Calculated properties

Task: estimate the LDA on r²SCAN+rVV10 geometries result for O in place of N at the 180° domain wall on (21-30) in wurtzite AlN (an IDB* with a kink every 2½ cells, whose step moves those kinks, at -2% biaxial strain across the polar axis, charge +1, one defect per 81 Å² of wall) (remark: not checked against measurements).
Answer: pristine-wall migration barrier for the same area of wall 1.209 eV

Q: What does LDA on r²SCAN+rVV10 geometries give for a proton bound to O at the 180° domain wall on (100) in polar orthorhombic (Pca21) ZrO2 (with the tetragonal pattern kept and the polar layers in register, charge +1, defect at (0.25, 0.75, 0.25) of the non-polar parent's cell, 3-fold O site, one defect per 51 Å² of wall, wall moving with oxygen staying in its cation tetrahedron) (remark: not checked against measurements; depends on the cell's width)?
A: The pristine-wall migration barrier for the same area of wall is 0.186 eV.

Q: What does LDA on r²SCAN+rVV10 geometries give for substitutional Al on the Hf site with a paired O vacancy at the 180° domain boundary on the (110) plane in polar Pca2₁ Hf0.5Zr0.5O2 (with the tetragonal pattern reversed and the polar layers in register, cations ordered in planes that alternate along c, charge +1, defect at (0, 0, 0) and (0.25, -0.25, 0.25) of the non-polar parent's cell, 3-fold O site, one defect per 74 Å² of wall, wall moving with oxygen crossing the cation plane) (remark: not checked against measurements; depends on the cell's width)?
A: The pristine-wall migration barrier for the same area of wall is 0.257 eV.

Task: estimate the LDA on r²SCAN+rVV10 geometries result for Fe_Ti–V_O at the 180° (100) DW in t-BaTiO3 (lattice parameters a and b constrained to those of SrTiO3, defect pair with q = +1 at (0.5, 0.5, 0.5) and (0.5, 0.5, 0) in nonpolar parent coordinates, areal pair density 1/(65 Å²), migrating wall held planar) (remark: not checked against measurements; may not be converged with the cell's length).
Answer: pristine-wall migration barrier for the same area of wall 0.350 eV

Q: What does HSE06 on r²SCAN+rVV10 geometries give for substitutional Ta_Hf defect at the (100) 180° domain wall of Pca2_1 Hf0.5Zr0.5O2 (with the tetragonal pattern reversed and the polar layers in register, cations ordered in planes that alternate along c, charge +1, defect at (0, 0, 0) of the non-polar parent's cell, one defect per 51 Å² of wall, wall moving with oxygen crossing the cation plane) (remark: not checked against measurements)?
A: The pristine-wall migration barrier for the same area of wall is 0.106 eV.

Q: What does r²SCAN on r²SCAN+rVV10 geometries give for a vacancy of Li at the 180° domain wall on (11-20) in R3c LiNbO3 (wall of Y type, charge -1, defect at (0.25, 0.25, 0.25) in the non-polar parent phase's rhombohedral cell, coverage of one defect per 82 Å² of wall) (remark: not checked against measurements)?
A: The pristine-wall migration barrier for the same area of wall is 0.214 eV.

Q: What does PBEsol on r²SCAN+rVV10 geometries give for Si_Al at the 180° (10-10) domain wall in wurtzite AlN (motion of a zigzag IDB* constrained to be planar, biaxial basal strain Δa/a = +4%, one defect (q = +1) in each 94 Å² of wall) (remark: not checked against measurements)?
A: The pristine-wall migration barrier for the same area of wall is 1.765 eV.

Task: estimate the LDA on r²SCAN+rVV10 geometries result for Be_Al at the 180° (11-20) domain wall in wurtzite AlN (armchair inversion domain wall, charge state q = -1, areal defect density 1/(107 Å²), flat-wall motion) (remark: not checked against measurements).
Answer: pristine-wall migration barrier for the same area of wall 1.946 eV

Task: estimate the PBEsol on r²SCAN+rVV10 geometries result for substitutional N_O defect at the (010) 180° domain wall of Pca2_1 Hf0.5Zr0.5O2 (with the tetragonal pattern reversed and the polar layers in register, which is locally Pbca, cations ordered in planes that alternate along c, at +1% biaxial strain across the polar axis, charge -1, defect at (0.25, 0.75, 0.25) of the non-polar parent's cell, 3-fold O site, one defect per 53 Å² of wall, wall moving with oxygen crossing the cation plane) (remark: not checked against measurements).
Answer: pristine-wall migration barrier for the same area of wall 0.762 eV

Q: What does r²SCAN+rVV10 give for an O vacancy at the 180° domain boundary on the (100) plane in polar Pca2₁ Hf0.5Zr0.5O2 (X2^- mode keeps its sign across the DW, polar layers unshifted, [001] layered cation ordering, q = 0, O_3c site at (0.25, 0.75, 0.25) in the nonpolar reference cell, 1 defect/51 Å² of DW, DW motion by O shifts inside the cation tetrahedra) (remark: not checked against measurements; depends on the cell's width)?
A: The pristine-wall migration barrier for the same area of wall is 0.281 eV.

Q: What does PBEsol on r²SCAN+rVV10 geometries give for the B-for-Al and O-for-N co-substitution pair at the (10-10) 180° domain wall of wurtzite-structure AlN (inversion boundary IDB* with zigzag structure, defect charge state +1, located at (0.333, 0.667, 0) and (0.333, 0.667, -0.5) of the paraelectric parent cell, periodic wall area 93 Å² per defect, wall moved without bending) (remark: not checked against measurements)?
A: The pristine-wall migration barrier for the same area of wall is 2.868 eV.

Task: estimate the HSE06 on r²SCAN+rVV10 geometries result for Na_Ba substitutional defect at the 180° DW on (100) in tetragonal BaTiO3 (strained to match SrTiO3 in a and b, defect carrying charge -1 at (0, 0, 0) in units of the non-polar parent's lattice vectors, sheet density of one defect per 65 Å² of wall, wall translated with a flat profile) (remark: not checked against measurements; may not be converged with the cell's length).
Answer: pristine-wall migration barrier for the same area of wall 0.413 eV

Task: estimate the LDA on r²SCAN+rVV10 geometries result for substitutional Si_Hf defect at the (100) 180° domain wall of Pca2_1 Hf0.5Zr0.5O2 (with the tetragonal pattern reversed and the polar layers in register, cations ordered in planes that alternate along c, charge 0, defect at (0, 0, 0) of the non-polar parent's cell, one defect per 51 Å² of wall, wall moving with oxygen crossing the cation plane) (remark: not checked against measurements).
Answer: pristine-wall migration barrier for the same area of wall 0.138 eV

Task: estimate the PBEsol on r²SCAN+rVV10 geometries result for substitutional H_O defect at the (010) 180° domain wall of Pca2_1 HfO2 (locally Pbca wall with tetragonal-mode reversal but no polar-layer shift, moving with O going through the metal plane, one q = +1 defect per 53 Å² of wall, located at (0.25, 0.75, 0.25) in the non-polar parent cell, 3-fold O site) (remark: not checked against measurements).
Answer: pristine-wall migration barrier for the same area of wall 0.806 eV

Task: estimate the HSE06 on r²SCAN+rVV10 geometries result for substitutional Sr_Hf defect at the (010) 180° domain wall of Pca2_1 Hf0.5Zr0.5O2 (same tetragonal pattern in both domains, no polar-layer offset, cation species alternating by plane along [001], defect charge -2, site (0, 0, 0) of the nonpolar parent cell, wall area per defect 53 Å², wall moving by the shift-inside path (O stays within its cation tetrahedron)) (remark: not checked against measurements).
Answer: pristine-wall migration barrier for the same area of wall 0.145 eV

Q: What does r²SCAN+rVV10 give for an Sc_Al + V_N complex at the (10-10)-plane 180° domain wall in wurtzite AlN (inversion boundary IDB* with zigzag structure, defect charge state +1, located at (0.333, 0.667, 0) and (-0.333, 0.333, 0) of the paraelectric parent cell, periodic wall area 93 Å² per defect, wall moved without bending) (remark: not checked against measurements)?
A: The pristine-wall migration barrier for the same area of wall is 3.109 eV.

Q: What does PBEsol on r²SCAN+rVV10 geometries give for Sc in place of Li at the 180° domain wall on (11-20) in R3c LiNbO3 (the Y wall, charge +2, defect at (0.25, 0.25, 0.25) of the non-polar parent's rhombohedral cell, one defect per 82 Å² of wall) (remark: not checked against measurements)?
A: The pristine-wall migration barrier for the same area of wall is 0.172 eV.

Task: estimate the r²SCAN+rVV10 result for a vacancy of O at the 180° domain wall on (100) in polar orthorhombic (Pca21) ZrO2 (with the tetragonal pattern reversed and the polar layers in register, charge 0, defect at (0.25, 0.75, 0.25) of the non-polar parent's cell, 3-fold O site, one defect per 51 Å² of wall, wall moving with oxygen crossing the cation plane) (remark: not checked against measurements).
Answer: pristine-wall migration barrier for the same area of wall 0.077 eV

Task: estimate the r²SCAN+rVV10 result for an O vacancy at the 180° domain boundary on the (100) plane in polar Pca2₁ HfO2 (same tetragonal distortion in both domains, no polar-layer offset, q = 0, defect at nonpolar parent coordinates (0.25, 0.75, 0.25), 3-coordinate O site, 51 Å² of DW per defect, DW motion without O leaving its cation tetrahedron) (remark: not checked against measurements; depends on the cell's width).
Answer: pristine-wall migration barrier for the same area of wall 0.308 eV

Q: What does HSE06 on r²SCAN+rVV10 geometries give for substitutional Y on the Hf site with a paired O vacancy at the 180° domain boundary on the (100) plane in polar Pca2₁ HfO2 (with the tetragonal pattern reversed and the polar layers in register, charge +1, defect at (0, 0, 0) and (0.25, -0.25, -0.25) of the non-polar parent's cell, 3-fold O site, one defect per 51 Å² of wall, wall moving with oxygen crossing the cation plane) (remark: not checked against measurements)?
A: The pristine-wall migration barrier for the same area of wall is 0.097 eV.

Q: What does HSE06 on r²SCAN+rVV10 geometries give for Si in place of Zr at the 180° domain wall on (010) in polar orthorhombic (Pca21) ZrO2 (with the tetragonal pattern kept and the polar layers in register, charge 0, defect at (0, 0, 0) of the non-polar parent's cell, one defect per 54 Å² of wall, wall moving with oxygen staying in its cation tetrahedron) (remark: not checked against measurements)?
A: The pristine-wall migration barrier for the same area of wall is 0.041 eV.

Task: estimate the LDA on r²SCAN+rVV10 geometries result for Ge_Al at the 180° (21-30) domain wall in wurtzite AlN (IDB*-type boundary kinked every 2½ cells, advancing by displacement of its kinks, defect in the +1 charge state, 82 Å² of wall per defect) (remark: not checked against measurements).
Answer: pristine-wall migration barrier for the same area of wall 0.976 eV

Q: What does r²SCAN on r²SCAN+rVV10 geometries give for La_Zn at the 180° (21-30) domain wall in wurtzite ZnO (IDB*-type boundary kinked every 2½ cells, advancing by displacement of its kinks, defect in the +1 charge state, 89 Å² of wall per defect) (remark: not checked against measurements)?
A: The pristine-wall migration barrier for the same area of wall is 0.486 eV.

Q: What does HSE06 on r²SCAN+rVV10 geometries give for substitutional Al on the Zr site with a paired O vacancy at the 180° domain boundary on the (010) plane in polar Pca2₁ ZrO2 (wall: locally Pbca with tetragonal pattern reversed and polar layers in register, charge: +1, defect positions: (0, 0, 0) and (0.25, -0.25, -0.25) in nonpolar parent cell, site: O (CN 3), wall area per complex: 54 Å², wall motion: O crosses cation plane) (remark: not checked against measurements)?
A: The pristine-wall migration barrier for the same area of wall is 0.768 eV.

Task: estimate the r²SCAN on r²SCAN+rVV10 geometries result for substitutional La on the Zr site with a paired O vacancy at the 180° domain boundary on the (010) plane in polar Pca2₁ ZrO2 (wall: locally Pbca with tetragonal pattern reversed and polar layers in register, charge: +1, defect positions: (0, 0, 0) and (0.25, -0.25, -0.25) in nonpolar parent cell, site: O (CN 3), wall area per complex: 54 Å², wall motion: O crosses cation plane) (remark: not checked against measurements).
Answer: pristine-wall migration barrier for the same area of wall 0.688 eV

Task: estimate the r²SCAN+rVV10 result for Nb_Ti substitutional defect at the 180° DW on (100) in tetragonal BaTiO3 (strained to match SrTiO3 in a and b, defect carrying charge +1 at (0.5, 0.5, 0.5) in units of the non-polar parent's lattice vectors, sheet density of one defect per 65 Å² of wall, wall translated with a flat profile) (remark: not checked against measurements).
Answer: pristine-wall migration barrier for the same area of wall 0.296 eV

Q: What does r²SCAN+rVV10 give for a proton bound to O at the head-to-tail 90° domain wall on (101) in tetragonal PbTiO3 (defect of charge +1 located at (0.5, 0.5, 0) in the paraelectric parent cell, one per 89 Å² of wall area) (remark: not checked against measurements; a lower bound)?
A: The pristine-wall migration barrier for the same area of wall is 0.043 eV.

Q: What does PBEsol on r²SCAN+rVV10 geometries give for substitutional N_O defect at the (010) 180° domain wall of Pca2_1 HfO2 (with the tetragonal pattern reversed and the polar layers in register, which is locally Pbca, at +1% biaxial strain across the polar axis, charge -1, defect at (0.25, 0.25, 0.25) of the non-polar parent's cell, 4-fold O site, one defect per 53 Å² of wall, wall moving with oxygen crossing the cation plane) (remark: not checked against measurements)?
A: The pristine-wall migration barrier for the same area of wall is 0.836 eV.

Task: estimate the LDA on r²SCAN+rVV10 geometries result for C_N at the 180° (10-10) domain wall in wurtzite AlN (zigzag IDB*, defect charge -1 e, 1 defect/185 Å² of domain wall, wall constrained to stay flat while moving) (remark: not checked against measurements).
Answer: pristine-wall migration barrier for the same area of wall 5.791 eV

Q: What does r²SCAN on r²SCAN+rVV10 geometries give for La in place of Hf at the 180° domain wall on (100) in polar orthorhombic (Pca21) HfO2 (with the tetragonal pattern reversed and the polar layers in register, charge -1, defect at (0, 0, 0) of the non-polar parent's cell, one defect per 51 Å² of wall, wall moving with oxygen crossing the cation plane) (remark: not checked against measurements)?
A: The pristine-wall migration barrier for the same area of wall is 0.090 eV.

Q: What does r²SCAN on r²SCAN+rVV10 geometries give for substitutional Gd_Hf defect at the (100) 180° domain wall of Pca2_1 Hf0.5Zr0.5O2 (same tetragonal pattern in both domains, no polar-layer offset, cation species alternating by plane along [001], defect charge -1, site (0, 0, 0) of the nonpolar parent cell, wall area per defect 51 Å², wall moving by the shift-inside path (O stays within its cation tetrahedron)) (remark: not checked against measurements; depends on the cell's width)?
A: The pristine-wall migration barrier for the same area of wall is 0.292 eV.

Task: estimate the HSE06 on r²SCAN+rVV10 geometries result for a vacancy of Pb paired with a vacancy of O at the 180° domain wall on (100) in tetragonal PbTiO3 (lattice parameters a and b constrained to those of SrTiO3, defect pair with q = 0 at (0, 0, 0) and (-0.5, -0.5, 0) in nonpolar parent coordinates, areal pair density 1/(65 Å²), migrating wall held planar) (remark: not checked against measurements; may not be converged with the cell's length).
Answer: pristine-wall migration barrier for the same area of wall 0.402 eV